First-principles data

crystal	case	functional	remark	Bader net charge Q_ads [e]	ΔWF on adsorption [eV]	highest harmonic wavenumber of the adsorbate [cm-1]
H2O adsorbed on Mo(110) precovered with 1.7 PhEt per nm²	1.75 nm² cell, PhEt: ethylbenzene	rev-vdW-DF2	the search may have missed a lower arrangement of the layer	-0.08	-0.03	3434